DFT results

| compound | space group | system | theory | E_f [eV per atom] |
|---|---|---|---|---|
| HfVN | P4/nmm | - | r2SCAN meta-GGA | -1.37 |
| Lu₃RuRhIn₄ | No. 174 | - | r2SCAN meta-GGA | -0.62 |
| Tl₄NdTe₅ | No. 166 | - | r2SCAN meta-GGA | -0.63 |
| Cs₅At₄Cl | No. 38 | without spin polarization | r2SCAN+rVV10 | -1.73 |